First-principles data

compound & space group & functional & remark & formation enthalpy [eV/atom] \\
\hline
TiHfCN & R3m & SevenNet-l3i5 (machine-learned potential) & - & -1.39 \\
In$_3$GaTe$_2$SeS & Cm & rev-vdW-DF2 & - & -0.40 \\
ZrSnSe$_4$ & P2/m & LDA & doubtful: it includes the strain energy of another functional's geometry & -0.83 \\
GeSc$_2$Te$_4$ & I-4m2 & r2SCAN & doubtful: it includes the strain energy of another functional's geometry & -0.91 \\
Ti2Rh5Cu2Al5 & P4mm & PBE & doubtful: it includes the strain energy of another functional's geometry & -0.75 \\
Sc$_3$Al$_2$N$_5$ & Immm & PET-MAD-S 1.6 (machine-learned potential) & - & -1.86 \\
Pd$_2$Pt$_4$Ge$_3$ & Amm2 & PET-OMat-S (machine-learned potential) & - & -0.45 \\
Sc4In2O9 & Cm & PBEsol & - & -2.88 \\